compound & system & functional & remark & result \\
\hline
solid Rh(C6H8)(C5H4Me) (C6H8 has SMILES C1=CCCC=C1) & molecular crystal, sp. gr. P21/c, Z(primitive) = 4, assumed isotypic with the Ir analogue & r²SCAN+rVV10//rev-vdW-DF2 & the same calculation in rev-vdW-DF2 missed its lab check on differences between like compounds & sublimation enthalpy at 298 K 100.5 kJ/mol \\
a-InGaZnO (In:Ga:Zn = 1:4:1) & O atom (bonded to 1 In, 2 Ga and 1 Zn; 3.48 Å from the defect) at interstitial H (charge -1; as a hydroxyl; nearest metals Ga at 2.5 Å, Zn at 2.7 Å, In at 2.7 Å, Ga at 3.0 Å and In at 3.0 Å) & DFT-r2SCAN & such values missed their lab check; a learned potential made the glass; it may ionize in a larger cell; metals trap two of the electrons, and in HSE06 such forms are almost never as stable as charge +1; includes a lasting rearrangement of the glass & quadrupole coupling C_Q of ¹⁷O 3.25 MHz; field-gradient asymmetry η 0.40 \\